Task: estimate the GGA-PBEsol result for AuV4C2S (P-6m2, no. 187) (remark: without LO-TO splitting).
Answer: highest zone-center phonon 706 cm⁻¹